Calculated properties

gallium arsenide, Zn(Ga)-V(As) complex, charge -1, spin 1/2, about Cs symmetry, nucleus: Ga with 4 As at 2.45 to 2.46 Å, 4.15 Å from the atom with the most spin by PBEsol on HSE06 geometries (remark: this charge is never the stable one) -> net spin on the atom (in its Voronoi cell) 0.025 electrons
the reaction Ti(CH3)Cl3* + AlCl2* → Ti(CH3)Cl2* + AlCl3* on Al-terminated Al3Ti(110) by harmonic transition-state theory on optB88-vdW//rev-vdW-DF2 (remark: the same calculation in rev-vdW-DF2 missed its lab check on barriers) -> log10 of the forward rate constant in s⁻¹ (200 °C, per site at unit coverages) 8.8, log10 of the forward rate constant in s⁻¹ (300 °C, per site at unit coverages) 9.5, log10 of the forward rate constant in s⁻¹ (400 °C, per site at unit coverages) 9.9, log10 of the backward rate constant in s⁻¹ (300 °C, per site at unit coverages) 10.7
silicon, Ti(i), charge 0, spin 1, about C3v symmetry, nucleus: Ti with 10 Si at 2.43 to 2.78 Å, part of the defect and with the most spin by HSE06 (remark: not checked against measurements; the ground state is unsure) -> quadrupole coupling eQVzz/h of ⁴⁷Ti -4.78 MHz, field-gradient asymmetry η 0.00
vapor-phase conversion of WO(C2H5)F3 and Zn(C2H5)2 into WO(C2H5)2F2 and Zn(C2H5)F by exchange of ligands by ωB97X-D3(BJ) -> activation entropy at 298 K and 1 bar (from separated reactants, singlet path) -197.3 J/(mol K), zero-point contribution to the activation enthalpy (from separated reactants, singlet path) 3.7 kJ/mol
bare Al(111) surface, reaction O2 → O* + O* (dissociative adsorption), 1.10 nm² cell by r2SCAN+rVV10 (remark: not checked against measurements) -> reaction energy (from the separated reactants to the product) -8.74 eV, reaction energy (from the separated reactants to the product, at the best site found) -9.47 eV
Co growth on Co(0001) by thermal ALD, half-cycle A: Co2(CO)8, half-cycle B: O2, doses: 10 Pa for 2 s then 100 Pa for 10 s, with 5 s purges by a mean-field microkinetic model on optB88-vdW//rev-vdW-DF2 (worse than guessing on published processes) (remark: this model missed its lab check; the growth of metal is probably false, as such processes give oxides; the model has no sink for the precursor's carbon, so any that stays limits growth; unlimited, CVD-like growth from an endless supply of gas) -> net Co growth per cycle (100 °C) 95 atoms/nm², net Co growth per cycle (200 °C) 46000 atoms/nm²
rutile tin dioxide in P42/mnm, N(O), net spin 1 μB at charge +4 and 2 μB at charge +3, in a metastable form at charge +4 by DD-r2SCAN (remark: it has rearranged away from the named sites; the same atoms are lower as another defect; one charge is never the lowest (negative U); an unsure charge correction) -> mass-weighted displacement ΔQ between the charge states (+4/+3) 6.38 amu^½ Å, largest displacement of an atom between the charge states (+4/+3) 0.63 Å
amorphous In-Zn-O with In:Zn = 1:2, Zn atom (bonded to 4 O; 2.62 Å from the defect) at interstitial H (charge -1; as H on metal; nearest metals Zn at 1.6 Å, In at 1.9 Å, Zn at 2.1 Å, Zn at 2.6 Å and Zn at 3.2 Å) by r²SCAN (remark: not checked against measurements; a learned potential made the glass; usually not the lowest form at this charge; without the cell's charged background, about 0.2 eV higher per unit of positive charge; with the core hole its sign may differ) -> initial-state Zn 1s binding-energy shift (relative to its element's mean in the defect-free film) -0.06 eV, initial-state Zn 1s binding-energy shift (relative to the same atom without the defect) -0.08 eV
inward migration of atomic hydrogen at the (111) surface of palladium, the most weakly bound atom of an adsorbed layer of 10.1 H atoms/nm² (6 per cell), with the others left on the surface, from its most stable site on the surface to that up to 2.15 Å deep, no tunneling by BEEF-vdW + harmonic transition-state theory on rescaled rev-vdW-DF2 geometries and vibrations (remark: not checked against measurements) -> log10 of the rate constant in s⁻¹ (200 °C) 9.2, log10 of the rate constant in s⁻¹ (300 °C) 9.9, log10 of the rate constant in s⁻¹ (400 °C) 10.4
zinc-blende SiGe in F-43m, vacancy of Ge next to a vacancy of Ge, an ordered alloy, net spin 1 μB at charge -1 and 0 μB at charge -2 by HISS (remark: the same atoms are lower as another defect; such values missed their lab check) -> relaxation energy (charge -1, from the geometry of charge -2) 0.20 eV, Huang Rhys factor (charge -1, from the geometry of charge -2) 14, effective phonon energy (charge -1, along the -1/-2 configuration coordinate) 14 meV, relaxation energy (charge -2, from the geometry of charge -1) 0.31 eV, Huang Rhys factor (charge -2, from the geometry of charge -1) 19, effective phonon energy (charge -2, along the -1/-2 configuration coordinate) 16 meV
pristine MgO(100) surface, ligand transfer O* + CF4 → O-CF3* + F*, which hands F to a top Mg atom (originally bonded to 5 O), 1.41 nm² cell by r2SCAN+rVV10 (remark: not checked against measurements) -> activation barrier (from the adsorbed state) 2.26 eV, transition-state energy (relative to the separated reactants) 1.98 eV, reverse barrier 2.63 eV, overall barrier (largest rise from any state to a later one) 2.26 eV
wurtzite ZnO in P63mc, Ag on Zn's site next to interstitial Li, charge 0 by r²SCAN -> Bader charge of O (mean over 2 atoms 4.0 Å from the defect's centre) -1.28 e, Bader charge of Zn (one atom 4.0 Å from the defect's centre) 1.26 e
TiO2(001) (anatase, hydroxylated, terminal OH at 4.7 nm⁻²), Cl atom (in Cl2HOTi; bonded to Ti; one of 2 alike) of the adsorbed product of the step O-TiCl3* + H2O → O-TiCl2(OH)* + HCl (earlier: TiCl4 binds at O-H and loses Cl as HCl), coverage 0.78 per nm² by PBEsol ΔSCF on r2SCAN+rVV10 geometries (remark: not checked against measurements; the real surface's full reconstruction is left out; the product may have lower forms) -> core-level Cl 2p3/2 binding-energy shift (relative to Cl bonded to Ti in gaseous TiCl4) -1.75 eV
amorphous Ga-Zn-O with Ga:Zn = 1:2, Zn atom (bonded to 4 O; 2.94 Å from the defect) at an O vacancy with one H 3.9 Å away (charge -1; as H on metal; the missing O was bonded to 4 Zn; the metals nearest to the vacant site are Zn at 1.6 Å, Zn at 1.8 Å, Zn at 1.9 Å, Zn at 2.1 Å and Zn at 2.9 Å) by HSE06 on r2SCAN geometries (remark: such values missed their lab check; a learned potential made the glass; it may ionize in a larger cell; metals trap two of the electrons, and in HSE06 such forms are almost never as stable as charge +1) -> quadrupole coupling C_Q of ⁶⁷Zn 19.2 MHz
amorphous In-Zn oxide (In:Zn = 1:1), O atom (bonded to 2 In and 2 Zn; 3.86 Å from the defect) at an O vacancy holding two H (charge 0; as two H on metals; the missing O was bonded to 3 In and 1 Zn; nearest metals Zn at 1.9 Å, In at 2.1 Å, In at 2.2 Å, In at 2.8 Å and In at 3.0 Å) by LAK on r2SCAN geometries (remark: such values missed their lab check; a learned potential made the glass) -> quadrupole coupling C_Q of ¹⁷O 4.43 MHz
formation of Hf(N(CH3)2)(CH3O)3 and SiH3OCH3 from Hf(CH3O)4 and SiH3N(CH3)2 by gas-phase ligand exchange by transition-state theory with Eckart tunneling on ωB97M-V//ωB97X-D3(BJ) (remark: not checked against measurements; part of the path wasn't followed, so the barrier may be higher) -> log10 of the reaction probability per collision (100 °C, high-pressure limit) -9.2, log10 of the reaction probability per collision (200 °C, high-pressure limit) -8.4, log10 of the reaction probability per collision (300 °C, high-pressure limit) -7.9, log10 of the reaction probability per collision (400 °C, high-pressure limit) -7.5
Al3Hf in I4/mmm, free-standing 1.88 nm thick (112) film, D022 structure, 8 atomic layers, 300 K, current along [11-1] by PBEsol + non-self-consistent spin-orbit coupling on rescaled r2SCAN geometries (remark: not checked against measurements) -> ballistic conductance per width (Fermi level shifted by -0.2 eV) 8.72 G₀/nm, ballistic conductance per width (Fermi level shifted by -0.1 eV) 7.97 G₀/nm, ballistic conductance per width (Fermi level shifted by +0.1 eV) 8.38 G₀/nm, ballistic conductance per width (Fermi level shifted by +0.2 eV) 7.70 G₀/nm
gaseous MoCp(CO)2, name: dicarbonyl(cyclopentadienyl)molybdenum by r2SCAN-D4//ωB97X-D3(BJ) -> adiabatic electron affinity 1.64 eV
IrF6(a) → IrF5(a) + F(a) on the Ir(111) surface with a preadsorbed boron density of 21.3 atoms/nm², 1.03 nm² cell by rev-vdW-DF2 (remark: this method missed its lab check on clean surfaces' barriers; the surface itself rearranges; an adsorbed state may be short-lived; the search may have missed a lower arrangement of the layer) -> activation barrier from the adsorbed reactant 0.04 eV
amorphous In-Zn-O with In:Zn = 5:1, O atom (neighbours Zn at 1.88 Å (which has 4 O), In at 2.02 Å (5 O), In at 2.08 Å (6 O); 3.49 Å from the defect) at an O vacancy (charge +2; the missing O was bonded to 4 In; nearest metals In at 2.3 Å, In at 2.7 Å, In at 2.7 Å, In at 2.9 Å and In at 3.5 Å), 1 eV broadening, energy scale calibrated to ZnO's measured peak by r2SCAN with half a core hole (remark: such values missed their lab check; a learned potential made the glass; includes a lasting rearrangement of the glass) -> peak energy of the O K-edge absorption (5th of 5 peaks) 546.4 eV
gas-phase reaction Hf(NH2)2Cl2 + NH3 → Hf(NH2)3Cl + HCl by ωB97M-V//ωB97X-D3(BJ) (remark: this method missed its lab check on transition metals' reaction enthalpies) -> reaction enthalpy at 298 K 91.2 kJ/mol, Gibbs energy of reaction at 100 °C and 1 bar 93.9 kJ/mol, Gibbs energy of reaction at 200 °C and 1 bar 93.9 kJ/mol, Gibbs energy of reaction at 300 °C and 1 bar 93.6 kJ/mol, Gibbs energy of reaction at 400 °C and 1 bar 93.0 kJ/mol
Ta(CH3)3Cl2 adsorbate on Si-terminated TaSi2(10-12) bearing 6.5 I atoms nm⁻², 1.53 nm² cell by r2SCAN+rVV10//rev-vdW-DF2 (remark: the same calculation in rev-vdW-DF2 missed its lab check on clean surfaces; the surface itself rearranges; an adsorbed state may be short-lived; the search may have missed a lower arrangement of the layer) -> adsorption energy (negative if bound) -0.52 eV
underdense amorphous InGaZnO4 of density 5.53 g/cm³, O atom (bonded to 1 In, 1 Ga and 1 Zn; 3.07 Å from the defect) at interstitial H (charge +1; as a hydroxyl; nearest metals Ga at 2.3 Å, Zn at 2.3 Å, Zn at 2.7 Å, Ga at 2.8 Å and In at 3.0 Å) by r²SCAN (remark: such values missed their lab check; a learned potential made the glass) -> quadrupole coupling C_Q of ¹⁷O 5.61 MHz, field-gradient asymmetry η 0.75
O vacancy near the interface of HfO2/SiO2 on the (110) surface of Si, 1.5 Å into the amorphous HfO2 from interface 2, the first interface of SiO2 with HfO2, total charge +1, reaction: H in the O vacancy → the vacancy + H on a nearby anion by r²SCAN (remark: one path at one site in one model; only H's modes are counted; not checked against measurements) -> zero-point correction to the forward barrier (with hydrogen) -0.073 eV, zero-point correction to the forward barrier (with deuterium) -0.052 eV, zero-point correction to the reverse barrier (with hydrogen) -0.143 eV, zero-point correction to the reverse barrier (with deuterium) -0.101 eV, zero-point correction to the reaction energy (with hydrogen) 0.070 eV, zero-point correction to the reaction energy (with deuterium) 0.049 eV